First-principles data

When GaB4AsP3Sb (space group P1) is calculated with HSE06 (remark: doubtful), the m_e* is 0.30 m0.
We ran SOGGA on Hf₂ZrTi₂S₁₀ (space group C2/m) (remark: doubtful) and found that its m_e* is 0.65 m0.
We ran HSE06+D3(BJ) on BiSbSeTe2 (space group Cm) and found that its m_e* is 0.10 m0.
We ran r2SCAN+rVV10 on Al₂InAs₃ (space group Cmc2₁) (remark: doubtful) and found that its m_e* is 0.14 m0.
When Mg₂Ge₂PSbAs₂ (space group C2) is calculated with PBEsol+D3, the m_e* is 0.08 m0.
We ran PBEsol on Al2Se2S (space group P1) (remark: doubtful: it relaxed to a cell whose proportions differ from the given one's by over 8%) and found that its m_e* is 0.37 m0.
When a two-dimensional crystal of SiAsS (space group P1̄) (layer count 1) is calculated with HLE17, the m_e* is 0.45 m0.
When RaCaScSbO₆ (space group F4̄3m) is calculated with revTPSS, the m_e* is 0.37 m0.
When CdHgGeTe4 (space group C2) is calculated with AM05, the m_e* is 0.11 m0.
We ran HLE17 on AlInSi₂S₆ (space group P312) and found that its m_e* is 0.34 m0.
When InAlGa4PAs5 (space group Cm) is calculated with PBEsol, the m_e* is 0.04 m0.
When a two-dimensional crystal of Sn₂ZnO₃ (space group Pmn2₁) (layer count 1) is calculated with LDA, the m_e* is 0.72 m0.
We ran PBEsol on Cs2CdGeTe4 (space group I-42m) and found that its m_e* is 0.37 m0.
When LiLuTe2 (space group R-3m) is calculated with r2SCAN+SOC, the m_e* is 0.39 m0.
When CsKAs3 (space group Fmmm) is calculated with r2SCAN+D4, the m_e* is 0.51 m0.
We ran vdW-DF-cx on GeSe₂ (space group P4₁2₁2) and found that its m_e* is 0.59 m0.
We ran LDA on SnGe3Se8 (space group C2) and found that its m_e* is 0.26 m0.
We ran LDA on a sheet of In2TeSe (space group Cm) (1 layer) and found that its m_e* is 0.31 m0.
We ran BEEF-vdW on NiSiO₃ (space group C2/c) (remark: doubtful) and found that its m_e* is 8.49 m0.
We ran PBEsol on GaAlNSb (space group Cc) and found that its m_e* is 0.08 m0.
When MgSiPAs (space group I2₁2₁2₁) is calculated with HSE06, the m_e* is 0.33 m0.
We ran HSE06+D3 on a two-dimensional crystal of CdAt₂ (space group R3̄m) (3L) and found that its m_e* is 0.16 m0.
When Pb2Sn2S3Se (space group R-3m) is calculated with LAK (remark: doubtful), the m_e* is 0.15 m0.
When Li₃ClI₂ (space group Imm2) is calculated with BEEF-vdW, the m_e* is 0.42 m0.
We ran r2SCAN+D3(BJ)-ATM on Ag₂SiTe₃ (space group Cc) and found that its m_e* is 0.11 m0.
We ran r2SCAN on Na₂Li₂HfO₄ (space group C2/m) and found that its m_e* is 0.61 m0.
When Ba₂BiI (space group R3̄m) is calculated with r2SCAN, the m_e* is 0.40 m0.
When Ba2SiSe3S2 (space group Cm) is calculated with MVS, the m_e* is 1.35 m0.
We ran PBEsol on RbKCu₂H₄ (space group F4̄3m) and found that its m_e* is 0.23 m0.
We ran HSE06 on VGeO₄ (space group I4₁md) (remark: doubtful) and found that its m_e* is 2.34 m0.
When In₄AlP₂Sb₃ (space group Cm) is calculated with EV93, the m_e* is 0.06 m0.
We ran PBEsol on Li₄Al₂GaBSe₈ (space group C2) (remark: doubtful: it relaxed to a cell whose proportions differ from the given one's by over 8%) and found that its m_e* is 0.38 m0.